DFT results

[HSE06+D3(BJ)-ATM] lanthanum trifluoride (Pnma, #62), uniaxial [100] strain of -1%: calculated lowest direct band-gap energy E_dir = 9.697 eV; vs experimental value: unstrained LaF3 (P-3c1): band gap = 10.0 eV (approximate)
[r²SCAN] Al4PAs3 (Amm2): calculated lowest direct band-gap energy E_dir = 1.761 eV
[PW91] MoSeTe (P-6m2, #187), +3.6% biaxial strain parallel to (0001), zero out-of-plane strain: calculated lowest direct band-gap energy E_dir = 0.273 eV
[PBE] Zn3SeTe2 (P63mc, #186): calculated lowest direct band-gap energy E_dir = 0.530 eV
[HSE06@PBE] PbWO5 (lead tungsten oxide) (I4mm, #107): calculated lowest direct band-gap energy E_dir = 2.582 eV
[r²SCAN] SiGe (Ama2), +1.6% uniaxial strain along [100]: calculated lowest direct band-gap energy E_dir = 0.629 eV
[GW (G0W0 from PBE)] cubic CaZrO3 (Pm-3m): calculated lowest direct band-gap energy E_dir = 5.329 eV
[PBE+D3] wurtzite gallium(III) arsenide (P63mc, #186): calculated lowest direct band-gap energy E_dir = 0.288 eV; vs experimental value: GaAs (F-43m): band gap = 1.42 eV (300 K, bulk)
[HSEsol] delafossite silver aluminum oxide (R-3m, #166): calculated lowest direct band-gap energy E_dir = 4.408 eV
[LAK] corundum-type indium sesquioxide (R-3c, #167), (0001) biaxial strain, ε = +2%: calculated lowest direct band-gap energy E_dir = 1.730 eV; vs experimental value: unstrained In2O3 (cubic, Ia-3): band gap = 2.8 eV
[HSE06@PBE] NaLiBa2P2 (P-62m): calculated lowest direct band-gap energy E_dir = 1.587 eV
[HSE03] BiSbSe3, sheet, in-plane ε_xx = ε_yy = +1.2%: calculated lowest direct band-gap energy E_dir = 1.331 eV
[HSE06] chalcopyrite copper aluminium diselenide: calculated lowest direct band-gap energy E_dir = 2.255 eV; vs experimental value: band gap = 2.67 eV (chalcopyrite)
[LDA (VWN)] hexagonal Ge2Sb2Te5 (P-3m1): calculated lowest direct band-gap energy E_dir = 0.328 eV; vs experimental value: optical gap = 0.5 eV (hexagonal)
[PBEsol] Ge2ZrTiO6 (Pmm2, #25): calculated lowest direct band-gap energy E_dir = 2.046 eV
[B3LYP] HZO (P-4m2, #115), uniaxial [001] strain of -0.5%: calculated lowest direct band-gap energy E_dir = 6.270 eV
[HSE06] In5AlP6 (indium aluminum phosphide) (P-4m2, #115): calculated lowest direct band-gap energy E_dir = 1.841 eV
[GW (G0W0 from PBE)] wurtzite aluminum antimonide (P63mc, #186), +2.25% shear deformation between [11-20] and [0001]: calculated lowest direct band-gap energy E_dir = 1.633 eV; vs experimental value: unstrained AlSb (phase not stated): smallest direct gap = 2.3 eV (0 K, at zone centre)
[HSE06@PBE] SnHfSi2O8 (Immm, #71): calculated lowest direct band-gap energy E_dir = 4.452 eV
[HSE06] cubic barium titanium oxide (Pm-3m, #221): calculated lowest direct band-gap energy E_dir = 3.215 eV; vs experimental value: band gap = 3.41 eV (thermal gap from high-temperature equilibrium conductivity (above 600 C), conductivity minimum vs PO2)
[HSE06@PBE] MgCd2ZnSe4 (magnesium cadmium zinc selenide) (I-4, #82), (001) biaxial strain, ε = +2.4%: calculated lowest direct band-gap energy E_dir = 1.779 eV
[r2SCAN+D3(BJ)-ATM] SnGeSe4 (P-3m1, #164) (remark: doubtful: the gap is so narrow that the bands may be crossed or inverted): calculated lowest direct band-gap energy E_dir = 0.623 eV
[LDA] CaSnCl4 (calcium tin chloride) (P4/nmm, #129): calculated lowest direct band-gap energy E_dir = 3.009 eV
[PW91] BaAl2TiO6 (barium aluminum titanium oxide) (P4/mmm, #123): calculated lowest direct band-gap energy E_dir = 0.830 eV